DFT results

gaseous Pt(OH)⁻, singlet, anion of: hydroxoplatinum by ωB97X-D3(BJ) -> zero-point vibrational energy 0.328 eV